First-principles data

[GGA-PBE] fluorite-type uranium dinitride: ΔH_f = -1.3 eV per atom
[r2SCANh] WLi4O5 (I4): mean atomic volume = 9 Å3/atom
[HSEsol] AgCsCl3 (I4/mmm), no spin: ΔH_f = -1.2 eV per atom
[r2SCAN+U] CoTlCs2F6 (Fm-3m): magnetization M = 0.0 μB/atom
[r2SCAN+D4] (C2H7N)(C2N2S4) (P1): magnetization M = 0.0 μB/atom
[r²SCAN] KMnFeAs2 (P42/mmc): calculated E_g = 0.0 eV
[r²SCAN] AgNa2F6 (P42/mnm): mean atomic volume = 14 Å3/atom
[r2SCAN+U] Rb3NiO2(O2)2 (P-1): ΔH_f = -1.1 eV per atom